Compound; Symmetry; Theory; Shear modulus [GPa]; Tensile modulus [GPa]
CuGePS; No. 29; r²SCAN+rVV10; 47; 119